DFT results

Q: What does PET-OMat-S (machine-learned potential) give for Li_Zn in triclinic Ga2 S1 Se3 Zn1 (space group P1) (site fraction 1/5)?
A: The substitution energy E_sub is -0.21 eV.

Q: What does GGA-PBEsol give for the tetragonal Ag2 Au1 In1 (100) surface (space group I-4m2) (film thickness 6.3 Å)?
A: The average DOS within approximately ±0.2 eV of the Fermi level is 0.314 states/eV per atom.

Q: What does SevenNet-l3i5 (machine-learned potential) give for Ti4Mo3 (space group R-3m)?
A: The bulk modulus is 178 GPa.

Q: What does WC give for the tetragonal Al1 Ba1 Ga3 (100) surface (space group I4mm) (film thickness 9.1 Å)?
A: The electron work function is 3.50 eV.

Task: estimate the PET-OMAD-S (machine-learned potential) result for orthorhombic Ga2 In3 P1 Sb4 (space group Imm2).
Answer: atomic volume 30.1 Å³/atom

Task: estimate the B1WC result for trigonal Bi12 Ge3 Si2 Te19 (space group P31m) (middle impurity pair) (remark: doubtful).
Answer: computed largest energy gap near the Fermi level 0.228 eV

Q: What does SOGGA give for Rh_Ru in trigonal Ba3 O9 Ru2 Zn1 (space group P-3m1) (site fraction 1/4)?
A: The average DOS within approximately ±0.4 eV of the Fermi level is 0.601 states/eV per atom.

Task: estimate the GGA-PBEsol result for Sc2CuS (space group Cmcm).
Answer: formation energy from the elements -1.15 eV/atom

Q: What does r²SCAN give for the (110) surface of Hf2TaNi (space group P4/mmm) (13.2 Å film)?
A: The average DOS within approximately ±0.2 eV of the Fermi level is 0.889 states/eV per atom.

Q: What does r²SCAN give for the (100) surface of Li2PbGeSe4 (space group I-42m) (3.4 Å film)?
A: The surface formation energy is 0.38 J m⁻².

Q: What does r2SCAN+D3(BJ) give for an atomically thin sheet of monoclinic ordered Hf0.5Zr0.5S2 (space group C2/m) (2-layer-thick film)?
A: The computed electronic band gap is 1.48 eV.

Task: estimate the SCAN result for monoclinic Al1 Ga1 O6 Y2 (space group P2_1/c) (remark: doubtful: it includes the strain energy of another functional's geometry).
Answer: formation energy from the elements -3.40 eV/atom